In the lab, AgF (rocksalt, Fm-3m) shows a band gap of 2.8 eV (indirect).
Task: estimate the DFT-LDA result for AgF (P63/mmc) (remark: doubtful: it relaxed to a cell whose proportions differ from the given one's by over 8%).
Answer: theoretical band-gap energy 0.0 eV